PET-OMat-S (machine-learned potential) gives ZnAg$_3$Zr$_4$Bi$_4$ (space group I4mm, No. 107) a shear modulus (Hill average) of 25.46 GPa, a Young's modulus (Hill average) of 67.43 GPa, an elastic constant C11 of 96.18 GPa, an elastic constant C12 of 48.68 GPa, an elastic constant C13 of 44.87 GPa and an elastic constant C33 of 106.7 GPa.

rev-vdW-DF2 predicts that Li$_3$Ti$_3$Ir$_3$SnSi$_2$ (space group Imm2, No. 44) has a volume of 14 Å³/atom.

PBEsol predicts that AuIrSe2 (space group R-3m) has a mean electron effective mass of 0.28 m_e.

RS-DDH predicts that YIn$_2$AlN$_4$ (space group Pm, No. 6) has a calculated band gap of 1.8 eV.